DFT results

Si8BAs [P1], compare: mixture
functional: LDA against the same mixture
LDA decomposition energy (compound minus competing-phase mixture): 27 meV per atom

CaZnF4 [I41/a]
functional: vdW-DF3-opt2
calculated smallest valence-to-conduction band separation at the same k-point: 5.21 eV

K5Li5Sb2 [P-3m1]
functional: r2SCAN meta-GGA
formation energy per atom: -0.44 eV atom⁻¹

rhombohedral LiMoN2 [R3m]
functional: vdW-DF3-opt2
calculated E_g: 0.00 eV

tetragonal LaInSn2 [P4/mmm]
functional: r2SCAN meta-GGA
average volume per atom: 27.4 Å^3/atom

monoclinic Sb2SiO5 [C2/c]
functional: DFT (PBEsol)
average volume per atom: 17.0 Å^3/atom

PdBi2 [I4/mmm]
functional: r2SCAN meta-GGA
width of the photon-energy interval showing hyperbolic behaviour: 0.00 eV
C*: 2
CIE L*: 82
a* value: -1
color coordinate b*: -1
lowest principal plasma energy: 5.44 eV

cubic Ni2TiAl [Fm-3m]
functional: r2SCAN meta-GGA
ρ_ph(300 K) along the best-conducting direction (r2SCAN): 41.94 μΩ·cm
ρ_max/ρ_min over crystal directions in r2SCAN: 1
electrical resistivity due to phonon scattering at 77 K, calculated with Ziman's formula and the r2SCAN functional: 7.60 μΩ·cm
relative temperature coefficient of the electron-phonon resistivity, d(ln ρ)/dT, at 300 K: 0.35 % per K
electron transport lifetime τ_tr at 300 K (Drude model, r2SCAN): 6.2 fs
r2SCAN plasma frequency: 4.35 eV

rhombohedral HgCrF8 [R-3]
functional: r2SCAN+rVV10
formation energy per atom: -1.94 eV atom⁻¹

cubic Li2CuAs [F-43m]
functional: r2SCAN+rVV10
frequency of the lowest Γ-point optical mode: 140 cm⁻¹
maximum phonon frequency ω_max at Γ (with NAC): 407 cm⁻¹
mean polar phonon frequency: 183 cm⁻¹

monoclinic PtSnO4 [P2/m]
functional: r2SCAN meta-GGA
density: 9.10 g/cm³
energy relative to competing phases: 27 meV per atom
E_coh: 4.60 eV atom⁻¹

tetragonal BaMgBi2 [I4/mmm], wavelength: 633, thickness: 10
functional: r2SCAN, for the best-conducting or the mean polarisation
energy of the lowest-lying plasmon mode for the most conducting or the mean polarization: 1.64 eV

orthorhombic Cs2TeSe2 [Imm2], gap: HSE06, wavelength: 589, thickness: 500
functional: r2SCAN+rVV10 with independent particles and HSE06's gap, at long wavelengths
static refractive index in the independent-particle approximation: 2.54
static birefringence Δn (IPA): 0.849

cubic La3AlBr3 [Pm-3m]
functional: r2SCAN+rVV10
magnetization M: 0.00 μ_B/atom

orthorhombic copper germanide
functional: DFT (PBE)
magnetization M: 0.00 μ_B/atom

hexagonal PbICl (lead chloride iodide) [P-62m]
functional: r2SCAN+rVV10
formation energy per atom: -1.08 eV atom⁻¹

orthorhombic Rb2RhH7 [Fmm2]
functional: HSE06 hybrid DFT
calculated smallest valence-to-conduction band separation at the same k-point: 4.81 eV

cubic LuHO (lutetium oxyhydride) [F-43m]
functional: r2SCAN+rVV10
magnetization M: 0.00 μ_B/atom

orthorhombic Ac4BiSb3O4 [Pmm2]
functional: r2SCAN+rVV10, for the best-conducting or the mean polarisation
energy of the lowest-lying plasmon mode for the most conducting or the mean polarization: 3.66 eV

trigonal BaHfAs2O6 [P-3m1]
functional: DFT (PBEsol)
formation energy per atom: -2.24 eV atom⁻¹

trigonal Nb2PTe2 [P-3m1]
functional: r2SCAN+rVV10
formation energy per atom: -0.74 eV atom⁻¹

orthorhombic YPd3Si2 [Imma]
functional: r2SCAN meta-GGA
average volume per atom: 16.6 Å^3/atom

rhombohedral Ra2CuHg [R3m]
functional: r2SCAN meta-GGA
density: 6.86 g/cm³
energy relative to competing phases: 69 meV per atom
E_coh: 2.02 eV atom⁻¹
D(E_F): 0.77 per eV per atom

trigonal NaCaLaN2 [P3m1]
functional: r2SCAN meta-GGA
electronic dielectric constant: 6.38